Task: estimate the HSE result for orthorhombic AuAgCs2Cl2F4 (space group #69) (remark: doubtful: the cell and its end members may not have kept one structure).
Answer: formation energy referenced to the I4/mmm phases of Cs2AgAuF6 and Cs2AgAuCl6 43.03 meV/atom